First-principles data

crystal; symmetry; method; remark; density of states within about 0.4 eV of the Fermi level [states/eV per atom]; spin polarisation near the Fermi level [%]
VMo3Co4Si4; P-43m; AM05; doubtful; 0.940; 22.42